Simulation summary

According to r2SCAN+U, monoclinic V<sub>2</sub>CrO<sub>5</sub> (Cc) has a volume of 10 Å³/atom.
According to DFT (r2SCAN), monoclinic GeN (P2<sub>1</sub>/m) has a volume of 13 Å³/atom.
According to r2SCAN+rVV10, monoclinic PtMgSc<sub>3</sub>P<sub>5</sub> (P2<sub>1</sub>/m) has a volume of 18 Å³/atom.
At the DFT (r2SCAN) level, monoclinic RuAu<sub>2</sub>O<sub>5</sub> (P2<sub>1</sub>/m) shows a volume of 15 Å³/atom.
At the DFT (r2SCAN) level, Ag2ZrGa (Fm-3m) shows a volume of 18 Å³/atom.
At the r2SCAN+U level, monoclinic PdNiBa<sub>2</sub>O<sub>5</sub> (P2<sub>1</sub>/c) shows a volume of 16 Å³/atom.
According to DFT (r2SCAN), trigonal SnRhRu<sub>2</sub>Mn<sub>2</sub> (P-3m1) has a volume of 15 Å³/atom.
At the r2SCAN+rVV10 level, orthorhombic BiYO (Cmcm) shows a volume of 23 Å³/atom.